1. rhombohedral InSbSe2 (R-3m), (11-20) slab, 6.2-Å-thick slab: HSEsol work function φ 3.99 eV
2. tetragonal AlCo2Cu2 (I4/mmm), (1 0 1) slab, 8.2-Å-thick slab: BEEF-vdW work function φ 4.47 eV
3. AuInPd2Sn2, (10-10) thin film, around 12 Å in thickness, indices relative to the ordered structure's axes: DFT (r2SCAN) work function φ 4.37 eV
4. tetragonal Ir4Nb5Rh (P4/mmm), (1 0 1) slab, 11.2-Å-thick slab: SG4 work function φ 4.14 eV
5. tetragonal ordered Hf0.5Ti1.5Pd (P4mm), (1 1 0) slab, 4.4-Å-thick slab: r2SCAN+rVV10 work function φ 4.21 eV
6. Ta2Rh2In, (001) film, about 8 Å thick (on the ordered crystal's own axes), with V for the outermost Ta: MS-PBEl work function φ 3.22 eV
7. trigonal AgCo2 (P-3m1), (10-10) slab, 9.1-Å-thick slab: DFT (PBEsol) work function φ 4.83 eV
8. rhombohedral AlTa6Ti8 (R-3), (10-11) slab, 11.8-Å-thick slab: hybrid DFT (HSE06) work function φ 3.54 eV
9. Co2AuCu3Sn6 (P312), (11-20) surface, 7.0 Å film: DFT (r2SCAN) work function φ 4.29 eV
10. hexagonal CNbRuZr (P-6m2), (11-20) slab, 4.7-Å-thick slab: EV93 work function φ 3.10 eV
11. Fe2Ni7 (P-31m), (0001) surface, 18.1 Å film: hybrid DFT (HSE06) work function φ 4.07 eV
12. orthorhombic AuInSr (Pnma), (1 0 0) slab, 11.5-Å-thick slab: hybrid DFT (HSE06) work function φ 3.77 eV
13. monoclinic Al6CuRu2 (C2/m), (1 0 0) slab, 8.4-Å-thick slab: DFT (PBEsol) work function φ 3.89 eV
14. monoclinic As2W (C2/m), (0 1 0) slab, 6.6-Å-thick slab: DFT-LDA work function φ 4.82 eV
15. tetragonal NNi2Si2Sr (I4/mmm), (1 0 0) slab, 7.6-Å-thick slab: DFT (r2SCAN) work function φ 3.50 eV
16. tetragonal In2SbTi5 (I4/mmm), (1 0 0) slab, 4.1-Å-thick slab: DFT (PBEsol) work function φ 4.13 eV